Calculated properties

hydroxylated monoclinic HfO<sub>2</sub>(001) surface (7.6 bridging OH/nm²), C atom (bonded to O and 2 C; one of 2 alike) of intact adsorbed acetylacetone (enol), 0.95 nm⁻² coverage by r2SCAN ΔSCF on r2SCAN+rVV10 geometries (remark: not checked against measurements; at best metastable, as a reacted form is lower; less sure, as electrons probably drifted into a level that the hole pulls down) -> C 1s CLS relative to the C bonded to O and 2 C in gas-phase acetylacetone (Hacac), with C–O bond 1.25 Å and C–C bonds 1.43 to 1.50 Å -0.37 eV, final-state (screening) part of the C 1s shift (relative to C bonded to O and 2 C in gaseous Hacac, C-O 1.25 Å, C-C 1.43 to 1.50 Å) -1.26 eV
bare β-Si3N4(0001), C atom (in C11H22HfN3; bonded to 2 C and Hf, and to Si of the surface) of reacted HfCp(NMe2)3 (split into C11H22HfN3 (on N and Si) and H (on N)), coverage 0.67 per nm² by PBEsol ΔSCF on r2SCAN+rVV10 geometries (remark: not checked against measurements; the surface is metastable, as it has a lower form; other products may be lower) -> shift in carbon 1s binding energy from that of carbon bonded to H, 2 C and Hf in gaseous cyclopentadienyltris(dimethylamido)hafnium -0.15 eV
(101) face of alpha-cristobalite SiO<sub>2</sub> carrying 4.9 hydroxyls per square nanometre as single silanols, C atom (in C8H17N2Ni; bonded to H, N and 2 C; C-N 1.46 Å, C-C 1.52 to 1.53 Å) of the adsorbed product of the step O-H* + Ni(iPr-amd)2 → O-Ni(iPr-amd)* + HiPr-amd (iPr-amd = N,N'-diisopropylacetamidinato), 0.61 nm⁻² coverage by HSE06 ΔSCF on r2SCAN+rVV10 geometries (remark: not checked against measurements; the product may have lower forms) -> XPS chemical shift of C 1s vs. C bonded to 4 H in CH<sub>4</sub>(g) 1.06 eV